DFT-LDA run on W2S3Te [P-3m1], P3m1 order with 5% unlike pairs (remark: doubtful: the gap is so narrow that the bands may be inverted) finished: electron effective mass = 0.83 mₑ